First-principles data

Within r²SCAN, tetragonal Ag₂InTeSe₄ (space group I-4m2) is found to have a plasma frequency of 4.47 eV, a rms Fermi velocity of 7.67 ×10⁵ m/s, a resistivity times mean free path of 22.8 ×10⁻¹⁶ Ω m², a lowest plasma frequency of 1.50 eV, a highest plasma frequency of 5.37 eV and a resistivity times mean free path along best axis of 16.2 ×10⁻¹⁶ Ω m².
Within r²SCAN, orthorhombic Ca₂Ir₅B₄ (space group Fmmm) is found to have a plasma frequency of 3.41 eV, a rms Fermi velocity of 4.08 ×10⁵ m/s, a resistivity times mean free path of 20.3 ×10⁻¹⁶ Ω m², a lowest plasma frequency of 2.92 eV, a highest plasma frequency of 3.87 eV and a resistivity times mean free path along best axis of 17.5 ×10⁻¹⁶ Ω m².
tetragonal Ba₂Ag₄Zn₃In (space group P-4m2) was studied in r²SCAN, where its plasma frequency equals 3.83 eV, its rms Fermi velocity equals 5.40 ×10⁵ m/s, its resistivity times mean free path equals 19.7 ×10⁻¹⁶ Ω m², its lowest plasma frequency equals 3.18 eV, its highest plasma frequency equals 4.11 eV and its resistivity times mean free path along best axis equals 16.7 ×10⁻¹⁶ Ω m².
tetragonal Mg₆RhAg (space group I4/mmm) was studied in r²SCAN, where its plasma frequency equals 5.86 eV, its rms Fermi velocity equals 8.87 ×10⁵ m/s, its resistivity times mean free path equals 13.3 ×10⁻¹⁶ Ω m², its lowest plasma frequency equals 4.15 eV, its highest plasma frequency equals 6.54 eV and its resistivity times mean free path along best axis equals 10.8 ×10⁻¹⁶ Ω m².
hexagonal V₄AlC₂P (space group P-6m2) was studied in r²SCAN, where its plasma frequency equals 3.04 eV, its rms Fermi velocity equals 3.24 ×10⁵ m/s, its resistivity times mean free path equals 18.9 ×10⁻¹⁶ Ω m², its lowest plasma frequency equals 1.68 eV, its highest plasma frequency equals 3.54 eV and its resistivity times mean free path along best axis equals 14.2 ×10⁻¹⁶ Ω m².
Co4PdSe8 (space group F-43m) was studied in r²SCAN, where its plasma frequency equals 2.25 eV, its rms Fermi velocity equals 3.07 ×10⁵ m/s and its resistivity times mean free path equals 35.0 ×10⁻¹⁶ Ω m².
Within r²SCAN, SrCaAgZn (space group Amm2) is found to have a plasma frequency of 4.17 eV, a rms Fermi velocity of 5.64 ×10⁵ m/s, a resistivity times mean free path of 17.8 ×10⁻¹⁶ Ω m², a lowest plasma frequency of 3.49 eV, a highest plasma frequency of 4.91 eV and a resistivity times mean free path along best axis of 13.6 ×10⁻¹⁶ Ω m².
tetragonal Pt₅ZnBi (space group P4/mmm) was studied in r²SCAN, where its plasma frequency equals 4.24 eV, its rms Fermi velocity equals 4.94 ×10⁵ m/s, its resistivity times mean free path equals 16.0 ×10⁻¹⁶ Ω m², its lowest plasma frequency equals 4.20 eV, its highest plasma frequency equals 4.26 eV and its resistivity times mean free path along best axis equals 14.7 ×10⁻¹⁶ Ω m².
rhombohedral Ce₂CoRu₃ (space group R-3m) was studied in r²SCAN, where its plasma frequency equals 3.11 eV, its rms Fermi velocity equals 2.42 ×10⁵ m/s, its resistivity times mean free path equals 14.4 ×10⁻¹⁶ Ω m², its lowest plasma frequency equals 3.06 eV, its highest plasma frequency equals 3.20 eV and its resistivity times mean free path along best axis equals 12.6 ×10⁻¹⁶ Ω m².
CaIr2GaAs (space group P4/nmm) was studied in r²SCAN, where its plasma frequency equals 4.38 eV, its rms Fermi velocity equals 6.08 ×10⁵ m/s, its resistivity times mean free path equals 16.2 ×10⁻¹⁶ Ω m², its lowest plasma frequency equals 4.09 eV, its highest plasma frequency equals 4.51 eV and its resistivity times mean free path along best axis equals 14.6 ×10⁻¹⁶ Ω m².
Ti5Ru4Cu (space group P4/mmm) was studied in r²SCAN, where its plasma frequency equals 3.59 eV, its rms Fermi velocity equals 3.79 ×10⁵ m/s, its resistivity times mean free path equals 16.7 ×10⁻¹⁶ Ω m², its lowest plasma frequency equals 2.88 eV, its highest plasma frequency equals 3.90 eV and its resistivity times mean free path along best axis equals 14.5 ×10⁻¹⁶ Ω m².
Y2PdPtIn4 (space group Amm2) was studied in r²SCAN, where its plasma frequency equals 3.77 eV, its rms Fermi velocity equals 5.61 ×10⁵ m/s, its resistivity times mean free path equals 21.0 ×10⁻¹⁶ Ω m², its lowest plasma frequency equals 2.91 eV, its highest plasma frequency equals 4.52 eV and its resistivity times mean free path along best axis equals 14.8 ×10⁻¹⁶ Ω m².
Within r²SCAN, monoclinic La₂Pd₃Zn₂ (space group C2/m) is found to have a plasma frequency of 3.35 eV, a rms Fermi velocity of 3.85 ×10⁵ m/s, a resistivity times mean free path of 18.5 ×10⁻¹⁶ Ω m², a lowest plasma frequency of 2.77 eV, a highest plasma frequency of 3.77 eV and a resistivity times mean free path along best axis of 15.4 ×10⁻¹⁶ Ω m².
Within r²SCAN, tetragonal Mn₁₄FeCo (space group P4/mmm) is found to have a plasma frequency of 3.53 eV, a rms Fermi velocity of 3.26 ×10⁵ m/s, a resistivity times mean free path of 13.9 ×10⁻¹⁶ Ω m², a lowest plasma frequency of 3.12 eV, a highest plasma frequency of 3.72 eV and a resistivity times mean free path along best axis of 12.8 ×10⁻¹⁶ Ω m².
Within r²SCAN, Y4ON3 (space group Pm-3m) is found to have a plasma frequency of 4.43 eV, a rms Fermi velocity of 8.35 ×10⁵ m/s and a resistivity times mean free path of 21.2 ×10⁻¹⁶ Ω m².
Within r²SCAN, rhombohedral La₂MgIrO₆ (space group R-3) is found to have a plasma frequency of 0.49 eV, a rms Fermi velocity of 0.87 ×10⁵ m/s, a resistivity times mean free path of 191 ×10⁻¹⁶ Ω m², a lowest plasma frequency of 0.47 eV, a highest plasma frequency of 0.52 eV and a resistivity times mean free path along best axis of 171 ×10⁻¹⁶ Ω m².
tetragonal La₂Pd₉Bi (space group P4/mmm) was studied in r²SCAN, where its plasma frequency equals 3.01 eV, its rms Fermi velocity equals 5.07 ×10⁵ m/s, its resistivity times mean free path equals 29.6 ×10⁻¹⁶ Ω m², its lowest plasma frequency equals 2.15 eV, its highest plasma frequency equals 3.35 eV and its resistivity times mean free path along best axis equals 24.3 ×10⁻¹⁶ Ω m².
LaNiRhSnAs (space group P4/nmm) was studied in r²SCAN, where its plasma frequency equals 4.41 eV, its rms Fermi velocity equals 5.00 ×10⁵ m/s, its resistivity times mean free path equals 13.7 ×10⁻¹⁶ Ω m², its lowest plasma frequency equals 3.76 eV, its highest plasma frequency equals 4.70 eV and its resistivity times mean free path along best axis equals 12.4 ×10⁻¹⁶ Ω m².
Within r²SCAN, orthorhombic CoSbTe (space group Pmn2₁) is found to have a plasma frequency of 1.88 eV, a rms Fermi velocity of 3.64 ×10⁵ m/s, a resistivity times mean free path of 57.0 ×10⁻¹⁶ Ω m², a lowest plasma frequency of 1.42 eV, a highest plasma frequency of 2.28 eV and a resistivity times mean free path along best axis of 44.9 ×10⁻¹⁶ Ω m².
Within r²SCAN, orthorhombic Cu₃Au₄Ga (space group Pmma) is found to have a plasma frequency of 7.17 eV, a rms Fermi velocity of 10.2 ×10⁵ m/s, a resistivity times mean free path of 10.2 ×10⁻¹⁶ Ω m², a lowest plasma frequency of 6.86 eV, a highest plasma frequency of 7.44 eV and a resistivity times mean free path along best axis of 9.62 ×10⁻¹⁶ Ω m².
tetragonal NbNi₅Zn₄ (space group P4/mmm) was studied in r²SCAN, where its plasma frequency equals 5.08 eV, its rms Fermi velocity equals 5.32 ×10⁵ m/s, its resistivity times mean free path equals 10.9 ×10⁻¹⁶ Ω m², its lowest plasma frequency equals 4.91 eV, its highest plasma frequency equals 5.40 eV and its resistivity times mean free path along best axis equals 10.3 ×10⁻¹⁶ Ω m².
Within r²SCAN+rVV10, tetragonal Ca₈As₅S (space group I-4) is found to have a plasma frequency of 1.64 eV, a rms Fermi velocity of 2.33 ×10⁵ m/s, a resistivity times mean free path of 46.0 ×10⁻¹⁶ Ω m², a lowest plasma frequency of 1.64 eV, a highest plasma frequency of 1.65 eV and a resistivity times mean free path along best axis of 45.2 ×10⁻¹⁶ Ω m².
YFe2As2 (space group I4/mmm) was studied in r²SCAN, where its plasma frequency equals 1.64 eV, its rms Fermi velocity equals 2.56 ×10⁵ m/s, its resistivity times mean free path equals 51.1 ×10⁻¹⁶ Ω m², its lowest plasma frequency equals 1.40 eV, its highest plasma frequency equals 1.75 eV and its resistivity times mean free path along best axis equals 44.7 ×10⁻¹⁶ Ω m².
Y2NiIr4Ga3 (space group P-4m2) was studied in r²SCAN, where its plasma frequency equals 3.33 eV, its rms Fermi velocity equals 3.76 ×10⁵ m/s, its resistivity times mean free path equals 18.1 ×10⁻¹⁶ Ω m², its lowest plasma frequency equals 2.02 eV, its highest plasma frequency equals 3.83 eV and its resistivity times mean free path along best axis equals 14.2 ×10⁻¹⁶ Ω m².
tetragonal AgSn₄ (space group P4/nbm) was studied in r²SCAN, where its plasma frequency equals 6.56 eV, its rms Fermi velocity equals 9.51 ×10⁵ m/s, its resistivity times mean free path equals 11.8 ×10⁻¹⁶ Ω m², its lowest plasma frequency equals 6.50 eV, its highest plasma frequency equals 6.58 eV and its resistivity times mean free path along best axis equals 11.5 ×10⁻¹⁶ Ω m².
Within r²SCAN+rVV10, CsTl2Br4 (space group Cmcm) is found to have a plasma frequency of 1.79 eV, a rms Fermi velocity of 2.92 ×10⁵ m/s, a resistivity times mean free path of 47.5 ×10⁻¹⁶ Ω m², a lowest plasma frequency of 0.29 eV, a highest plasma frequency of 2.55 eV and a resistivity times mean free path along best axis of 25.5 ×10⁻¹⁶ Ω m².
orthorhombic Sr₂Ir₃In₅ (space group Cmc2₁) was studied in r²SCAN, where its plasma frequency equals 3.03 eV, its rms Fermi velocity equals 4.13 ×10⁵ m/s, its resistivity times mean free path equals 23.0 ×10⁻¹⁶ Ω m², its lowest plasma frequency equals 1.70 eV, its highest plasma frequency equals 4.07 eV and its resistivity times mean free path along best axis equals 12.8 ×10⁻¹⁶ Ω m².
orthorhombic Fe₅Ga₃Ge₂ (space group Cmcm) was studied in r²SCAN, where its plasma frequency equals 3.04 eV, its rms Fermi velocity equals 3.70 ×10⁵ m/s, its resistivity times mean free path equals 21.3 ×10⁻¹⁶ Ω m², its lowest plasma frequency equals 1.91 eV, its highest plasma frequency equals 4.18 eV and its resistivity times mean free path along best axis equals 12.2 ×10⁻¹⁶ Ω m².
Within r²SCAN, orthorhombic PtAgAu₁₄ (space group Amm2) is found to have a plasma frequency of 6.65 eV, a rms Fermi velocity of 10.5 ×10⁵ m/s, a resistivity times mean free path of 12.3 ×10⁻¹⁶ Ω m², a lowest plasma frequency of 6.32 eV, a highest plasma frequency of 7.23 eV and a resistivity times mean free path along best axis of 10.6 ×10⁻¹⁶ Ω m².
Within r²SCAN, hexagonal MnNiGe (space group P-62m) is found to have a plasma frequency of 3.48 eV, a rms Fermi velocity of 3.54 ×10⁵ m/s, a resistivity times mean free path of 16.3 ×10⁻¹⁶ Ω m², a lowest plasma frequency of 3.40 eV, a highest plasma frequency of 3.65 eV and a resistivity times mean free path along best axis of 14.5 ×10⁻¹⁶ Ω m².
Ti3NiPd3As4 (space group Pm) was studied in r²SCAN, where its plasma frequency equals 0.96 eV, its rms Fermi velocity equals 1.83 ×10⁵ m/s, its resistivity times mean free path equals 106 ×10⁻¹⁶ Ω m², its lowest plasma frequency equals 0.70 eV, its highest plasma frequency equals 1.12 eV and its resistivity times mean free path along best axis equals 84.1 ×10⁻¹⁶ Ω m².
Within r²SCAN, tetragonal CaCuAgSn₂ (space group I-4m2) is found to have a plasma frequency of 5.64 eV, a rms Fermi velocity of 9.30 ×10⁵ m/s, a resistivity times mean free path of 14.7 ×10⁻¹⁶ Ω m², a lowest plasma frequency of 5.12 eV, a highest plasma frequency of 6.56 eV and a resistivity times mean free path along best axis of 11.0 ×10⁻¹⁶ Ω m².